compound & symmetry & system & measured & functional & result \\
\hline
Rb3TaS4 & I-43m & on the lattice of Rb3TaSe4 & - & DFT-r2SCAN & computed band gap 2.99 eV \\
Ba3Sr3Ir3Al2Ga & Cm & +1.6% uniaxial strain along [010], other dimensions held & - & MACE-MPA-0 (machine-learned potential) & energy relative to the unstrained cell 1.195 meV/atom; uniaxial stress, positive in tension 0.668 GPa \\
SnO2 & Fd-3m & - & SnO2 (tetragonal, P42/mnm): formation enthalpy -580.7 kJ/mol, or -2.006 eV/atom (298 K) & DFT-r2SCAN & formation energy -1.63 eV per atom \\
HgZn4S2Te3 & R3m & +1% biaxial strain in the (0001) plane & - & PBE0 & computed band gap 0.98 eV \\
HfZr4Zn & P4/mmm & - & - & rMS-RPBEl & formation energy -0.07 eV per atom \\
C10H9BrN2O & P-1 & - & - & rVV10 & volume 10.1 Å³ per atom \\
TaRu3 & I4/mmm & - & - & WC & volume 14.5 Å³ per atom \\
As2O3 & R3m & -1% uniaxial strain parallel to [1-100] & unstrained As2O3 (monoclinic, P21/c): band gap 4.0 eV & HSE06+D3 & computed smallest direct gap 4.619 eV; hole mass (harmonic mean over directions) 1.247 m_e; energy relative to the unstrained cell 0.793 meV/atom; uniaxial stress, positive in tension -1.293 GPa \\